Computed values

| Crystal | Space group | System | Theory | Remark | Result | lab value |
|---|---|---|---|---|---|---|
| double perovskite MnNiO6Tl2 | - | carriers: electrons | hybrid DFT (HSE06) | without spin-orbit coupling | electron mass in HSE06, in the lightest direction 0.29 mₑ; electron mass in HSE06, in the heaviest direction 0.31 mₑ; density-of-states mass of the electrons in HSE06 0.19 mₑ; assured density-of-states mass of the electrons in HSE06 0.19 mₑ; complexity factor of the electrons in HSE06 0.5; assured complexity factor of the electrons in HSE06 0.5 | - |
| Sr5Rh2Pd2Ge4H5F | I-4m2 | - | DFT (r2SCAN) | - | shear modulus 32 GPa; Young's modulus 81 GPa | - |
| tetragonal Au2LiNa2Sn2 | P-4m2 | - | DFT (r2SCAN) | - | density 7.64 g/cm³; energy above competing phases 78 meV/atom; cohesive energy 2.79 eV/atom; states at Fermi level 0.36 per eV per atom | - |
| tetragonal Cl4CuGa | P-42c | - | r2SCAN+U+rVV10 | - | energy of formation -1.14 eV/atom | - |
| monoclinic Ba3Sb3Sc | C2/m | temperature: 300 | Boltzmann equation in PET-MAD, on a structure that the potential relaxed and DFT didn't | - | share of the lattice thermal conductivity that is tunnelling between modes at 300 K by the Boltzmann equation in a learned potential 19.82 %; share of the heat-carrying phonons' scattering that is by four-phonon collisions at 300 K by the Boltzmann equation in a learned potential 22.0 %; free path beyond which half of the heat is carried at 300 K by the Boltzmann equation in a learned potential 14.6 nm; lattice thermal conductivity along a at 300 K by the Boltzmann equation in a learned potential 0.71 W/(m K); lattice thermal conductivity along b at 300 K by the Boltzmann equation in a learned potential 0.48 W/(m K); lattice thermal conductivity along c at 300 K by the Boltzmann equation in a learned potential 0.64 W/(m K) | - |
| Ti5Ge3 | P63/mcm | - | DFT (r2SCAN) | - | width of the hyperbolic range of photon energy 0.00 eV; chroma C* 7; lightness L* 78; redness a* 1; yellowness b* 7; least plasma energy over polarisations 2.08 eV | - |
| Hf3ReRh2 | P4/mmm | - | Meep, on r2SCAN | - | contrast of the mask's dense lines 93.2 %; mask's difference in best focus between two pitches 7.3 nm | - |
| LiCu2GaS4 | I-4 | - | r2SCAN, for the best-conducting or the mean polarisation | - | energy of the lowest plasmon for the best-conducting or the mean polarisation 1.93 eV | - |
| Be4Al2O7 | R3m | - | hybrid DFT (HSE06) | - | calculated band gap 7.40 eV | - |
| (010) orthorhombic O6Pb2TiV surface | Ima2 | - | r2SCAN+U | - | work function 3.85 eV | - |
| orthorhombic MgSb2Zn | Pca2_1 | temperature: 600, bands: hse06, carriers: holes, doping: 19 | phonons at Γ and the response to a field (r2SCAN) | - | static permittivity, as AMSET was given it 26.0; polar phonon's effective energy 16 meV | - |
| delafossite AlCuO2 | R-3m | temperature: 300, mass of: Cu, mass: 197.0 | Boltzmann equation in r2SCAN, with Cu's mass set to 197 | - | share of the lattice thermal conductivity that is tunnelling between modes at 300 K by the Boltzmann equation in r2SCAN, with one element's mass changed 0.25 %; share of the heat-carrying phonons' scattering that is by four-phonon collisions at 300 K by the Boltzmann equation in r2SCAN, with one element's mass changed 9.7 %; free path beyond which half of the heat is carried at 300 K by the Boltzmann equation in r2SCAN, with one element's mass changed 118.9 nm; lattice thermal conductivity along a at 300 K by the Boltzmann equation in r2SCAN, with one element's mass changed 54.34 W/(m K); lattice thermal conductivity along b at 300 K by the Boltzmann equation in r2SCAN, with one element's mass changed 54.34 W/(m K); lattice thermal conductivity along c at 300 K by the Boltzmann equation in r2SCAN, with one element's mass changed 74.93 W/(m K) | - |
| hexagonal Al3As4Ga | P6_3mc | - | r2SCAN+rVV10 | - | density 4.12 g/cm³; energy above competing phases 3 meV/atom; cohesive energy 3.88 eV/atom | - |
| orthorhombic S5Tl2 | P2_12_12_1 | - | hybrid DFT (HSE06) | - | calculated band gap 2.40 eV | S5Tl2 (phase not stated): band gap = 1.5 eV |
| ZnTiMoO6 | P-421m | - | r2SCANh | - | calculated least direct gap 2.74 eV; calculated band gap with spin-orbit coupling 2.66 eV; density 5.26 g/cm³; energy above competing phases 66 meV/atom | - |
| Tl3TaS2 | R3m | - | rev-vdW-DF2 | - | volume 24.4 Å³/atom | - |
| Mo2CS2 | R-3m | - | r2SCAN+rVV10 | - | density 6.09 g/cm³; energy above competing phases 85 meV/atom; cohesive energy 5.76 eV/atom; states at Fermi level 0.32 per eV per atom | - |
| monoclinic H5HoNiSr | P2_1/c | - | DFT (r2SCAN) | - | density 5.40 g/cm³; energy above competing phases 11 meV/atom | - |
| trigonal PS2Sc2Tl | P-3m1 | - | DFT (r2SCAN) | - | calculated least direct gap 1.41 eV | - |
| tetragonal GeTiZn | P4/nmm | - | DFT (r2SCAN) | - | net moment 0.00 μB/atom | - |
| rhombohedral BeMg3S4 | R3m | - | DFT (r2SCAN) | - | volume 17.3 Å³/atom | - |
| orthorhombic Cs4S11Ta2 | Pca2_1 | - | r2SCAN+rVV10 | - | net moment 0.00 μB/atom | - |
| NaAgI2 | P4/mmm | - | r2SCAN+rVV10 | - | volume 29.8 Å³/atom | - |
| (111) cubic K3O4V surface | P2_13 | - | r2SCAN+rVV10 | may be polar | surface energy 0.50 J/m2 | - |